1. BeZn2S3 (P3m1), In substituting for Zn (site 2 of 2), 25% In: r2SCAN+D4 (remark: doubtful: the moment doesn't fit the electron count, so bands are partly filled on this k-mesh) net spin magnetic moment per cell 0.812 Bohr magnetons, highest spin magnetic moment among all atomic sites 0.190 Bohr magnetons
2. β-quartz beryllium difluoride, Au-for-Be substitution, 1 in every 9 substituted: DFT (PBEsol) net spin magnetic moment per cell 1 Bohr magnetons, highest spin magnetic moment among all atomic sites 0.545 Bohr magnetons
3. Zn3Ga2O6 (R3m), N substituting for O (site 5 of 6), 16.7% N: PBE+D3 net spin magnetic moment per cell 0.967 Bohr magnetons, highest spin magnetic moment among all atomic sites 0.777 Bohr magnetons
4. Al2 As3 In2 Sb1 (R3m), neutral Sb vacancy, 32 atoms/cell: DFT (PBEsol) (remark: doubtful) net spin magnetic moment per cell 0.498 Bohr magnetons, highest spin magnetic moment among all atomic sites 0.031 Bohr magnetons
5. Cd4HgS5 (cadmium mercury sulfide) (Cm), N-for-S substitution (site 3 of 5), 1 in every 15 substituted: DFT-LDA (remark: doubtful) net spin magnetic moment per cell 0.000 Bohr magnetons, highest spin magnetic moment among all atomic sites 0.000 Bohr magnetons
6. BaCa3Zn2N4 (barium calcium zinc nitride) (Amm2), C-for-N substitution (site 2 of 4), 1 in every 12 substituted: DFT (PBE) (remark: doubtful: the moment doesn't fit the electron count, so bands are partly filled on this k-mesh) net spin magnetic moment per cell 0.831 Bohr magnetons, highest spin magnetic moment among all atomic sites 0.160 Bohr magnetons
7. scheelite SrWO4 (I41/a), N substituting for O, 12.5% N: LAK net spin magnetic moment per cell 1 Bohr magnetons, highest spin magnetic moment among all atomic sites 0.551 Bohr magnetons
8. NaLi3H4 (sodium lithium hydride) (Pm-3m), Hg-for-Na substitution, 1 in every 8 substituted: PBE+D3 net spin magnetic moment per cell 1 Bohr magnetons, highest spin magnetic moment among all atomic sites 0.239 Bohr magnetons
9. N8 Si3 Ti3 (P-6), Al-for-Ti substitution, 1 in every 6 substituted: DFT-LDA (remark: doubtful) net spin magnetic moment per cell 0.000 Bohr magnetons, highest spin magnetic moment among all atomic sites 0.000 Bohr magnetons
10. Al2 N4 Nb1 O2 Ta1 (P1), neutral Al vacancy (site 1 of 2), 30 atoms/cell: DFT (PBE) net spin magnetic moment per cell 3 Bohr magnetons, highest spin magnetic moment among all atomic sites 0.605 Bohr magnetons
11. AgInCr4Se8 (silver indium chromium selenide) (F-43m), neutral Ag-on-Cr antisite, 28 atoms/cell: DFT (PBEsol) net spin magnetic moment per cell 19.25 Bohr magnetons, highest spin magnetic moment among all atomic sites 2.751 Bohr magnetons
12. Ge2 O8 Ti1 Zr1 (Immm), neutral Zr vacancy, 48 atoms/cell: DFT (PBEsol) (remark: doubtful: the moment doesn't fit the electron count, so bands are partly filled on this k-mesh) net spin magnetic moment per cell 2.889 Bohr magnetons, highest spin magnetic moment among all atomic sites 0.467 Bohr magnetons
13. ReO3-type aluminum trifluoride, neutral F self-interstitial, 32 atoms/cell: LAK net spin magnetic moment per cell 1 Bohr magnetons, highest spin magnetic moment among all atomic sites 0.743 Bohr magnetons
14. Bi3 Sb1 Te6, neutral Bi vacancy (site 1 of 3) in a sheet, 20 atoms/cell: DFT (r2SCAN) (remark: doubtful) net spin magnetic moment per cell 0.333 Bohr magnetons, highest spin magnetic moment among all atomic sites 0.080 Bohr magnetons
15. Rb3Cr2Cl9 (P63/mmc), Se substituting for Cl (4-fold site), 1 in 18: DFT (PBEsol) net spin magnetic moment per cell 11 Bohr magnetons, highest spin magnetic moment among all atomic sites 2.546 Bohr magnetons
16. Li2IrReO6 (lithium iridium rhenium oxide) (R-3), neutral Li vacancy, 40 atoms/cell: revPBE net spin magnetic moment per cell 0.996 Bohr magnetons, highest spin magnetic moment among all atomic sites 0.233 Bohr magnetons
17. marcasite-type ruthenium diphosphide, Co-for-Ru substitution, 12.5% Co-doped: DFT (r2SCAN) net spin magnetic moment per cell 1 Bohr magnetons, highest spin magnetic moment among all atomic sites 0.787 Bohr magnetons
18. Ge2 N4 Si1 (P21/m), neutral N vacancy (site 3 of 4), 28 atoms/cell: DFT (PBEsol) (remark: doubtful) net spin magnetic moment per cell 0.333 Bohr magnetons, highest spin magnetic moment among all atomic sites 0.050 Bohr magnetons
19. Li3TaO4 (Pmn21), neutral Ta interstitial, 32-atom cell: DFT (r2SCAN) net spin magnetic moment per cell 1 Bohr magnetons, highest spin magnetic moment among all atomic sites 0.326 Bohr magnetons
20. VNiSi (vanadium nickel silicide) (F-43m), Nb-for-vanadium substitution, 1 in every 8 substituted: DFT (PBE) net spin magnetic moment per cell 7.278 Bohr magnetons, highest spin magnetic moment among all atomic sites 1.134 Bohr magnetons
21. wurtzite magnesium telluride, As-for-Te substitution, 1 in every 18 substituted: DFT-LDA (remark: doubtful: the moment doesn't fit the electron count, so bands are partly filled on this k-mesh) net spin magnetic moment per cell 0.750 Bohr magnetons, highest spin magnetic moment among all atomic sites 0.314 Bohr magnetons
22. rock-salt caesium fluoride (Fm-3m), neutral F self-interstitial, 32 atoms/cell: DFT (r2SCAN) net spin magnetic moment per cell 0.999 Bohr magnetons, highest spin magnetic moment among all atomic sites 0.249 Bohr magnetons
23. F1 H4 P1 (P63mc), neutral F vacancy, 36 atoms/cell: PBE+D3 net spin magnetic moment per cell 1 Bohr magnetons, highest spin magnetic moment among all atomic sites 0.232 Bohr magnetons
24. ferroelectric lithium metaniobate (R3c), W-for-Nb substitution, 1 in every 8 substituted: DFT-LDA (remark: doubtful) net spin magnetic moment per cell 0.330 Bohr magnetons, highest spin magnetic moment among all atomic sites 0.067 Bohr magnetons